Calculated properties

PdPtSi4 (Fdd2); rev-vdW-DF2 (remark: doubtful: the k-mesh, or the interpolation on it, may be too coarse); density of electronic states g(E) within roughly 0.4 eV on either side of the Fermi level 0.335 states/eV per atom
SnZrNb$_{2}$S$_{8}$ (No. 10); GFN1-xTB (tight binding) (remark: doubtful: it relaxed to a cell whose proportions differ from the given one's by over 8%); density of electronic states g(E) within roughly 0.4 eV on either side of the Fermi level 0.796 states/eV per atom
Ta$_{4}$NbTe$_{4}$ (No. 87); HSE12s; density of electronic states g(E) within roughly 0.4 eV on either side of the Fermi level 0.444 states/eV per atom
VNb2TaC4 (P4/mmm), Hf substituting for Nb, 1 in 8; OFR2 (remark: doubtful: the cells may differ in a second way, such as a distortion that only some of them made, so their differences needn't come from the stated change); density of electronic states g(E) within roughly 0.4 eV on either side of the Fermi level 0.442 states/eV per atom
HfNbTi$_{3}$C$_{5}$ (No. 160), neutral Ti-on-Nb antisite (Ti$_{\mathrm{Nb}}$), 40-site supercell; SG4; density of electronic states g(E) within roughly 0.4 eV on either side of the Fermi level 0.211 states/eV per atom
Sc$_{2}$Ni$_{2}$Si (No. 71), Ga replacing Si (Ga$_{\mathrm{Si}}$), with 16.7% gallium; DFT (PBEsol); density of electronic states g(E) within roughly 0.4 eV on either side of the Fermi level 0.747 states/eV per atom
CaFeNiSi$_{2}$ (No. 119); HSE12s; density of electronic states g(E) within roughly 0.4 eV on either side of the Fermi level 0.251 states/eV per atom
Ba$_{2}$As (No. 139); HSE06 hybrid DFT; density of electronic states g(E) within roughly 0.4 eV on either side of the Fermi level 0.436 states/eV per atom
Ba$_{5}$GaSi$_{2}$ (No. 140); DFT (PBEsol); density of electronic states g(E) within roughly 0.4 eV on either side of the Fermi level 0.904 states/eV per atom
Co$_{10}$NiPtAl$_{4}$ (No. 44); r2SCAN meta-GGA; density of electronic states g(E) within roughly 0.4 eV on either side of the Fermi level 0.859 states/eV per atom; electron spin polarization in an energy window around E$_{F}$ -64.04 %; maximum local spin moment 1.739 Bohr magnetons
Sc$_{3}$RuGa$_{2}$Al$_{3}$ (No. 157); r2SCAN meta-GGA; density of electronic states g(E) within roughly 0.4 eV on either side of the Fermi level 0.507 states/eV per atom
TiAu (P4/mmm); r2SCAN meta-GGA; density of electronic states g(E) within roughly 0.4 eV on either side of the Fermi level 1.179 states/eV per atom
Hf$_{2}$Fe$_{3}$Sn (No. 194), neutral Hf-site vacancy (V$_{\mathrm{Hf}}$), 36-site supercell; DFT (PBEsol); density of electronic states g(E) within roughly 0.4 eV on either side of the Fermi level 0.710 states/eV per atom; electron spin polarization in an energy window around E$_{F}$ -11.60 %; maximum local spin moment 1.658 Bohr magnetons
La$_{3}$Al$_{2}$O$_{7}$ (No. 139), Sn replacing Al (Sn$_{\mathrm{Al}}$), 1/8 substitution; r2SCAN meta-GGA; density of electronic states g(E) within roughly 0.4 eV on either side of the Fermi level 0.130 states/eV per atom
Sc$_{2}$BiSe (No. 166); vdW-DF2; density of electronic states g(E) within roughly 0.4 eV on either side of the Fermi level 0.561 states/eV per atom
HfRh6SiP3 (P-6), C substituting for P, 11.1% C; DFT (PBEsol); density of electronic states g(E) within roughly 0.4 eV on either side of the Fermi level 0.449 states/eV per atom